First-principles data

When Zr₃IrCoNiAl₃ (space group P6̄2m) is calculated with DFT-LDA (remark: doubtful: it includes the strain energy of another functional's geometry), the ΔE vs. P6̄ order is 0.843 meV/atom.